Computed values

Crystal; Space group; Theory; Bulk modulus [GPa]
NiGe(OH)6; P21; r²SCAN+U; 52
Y7As3Se6; R-3; r2SCAN; 54